Calculated properties

r2SCAN predicts that Hf1 In2 O6 Zn1 (space group R3) (on the lattice of ZnIn2GeO6) (remark: without LO-TO splitting) has a highest Γ-point phonon frequency of 738 1/cm.

AM05 predicts that Cs1 K1 Se1 (space group R3̄m) has a calculated bandgap of 2.0 eV.